DFT results

| compound | space group | functional | remark | formation energy referenced to the Pbca phases of PdSe2 and MoSe2 [meV per atom] |
|---|---|---|---|---|
| MoPdSe4 | P21/c | r2SCAN | doubtful: the cell and its end members may not have kept one structure | -1.131 |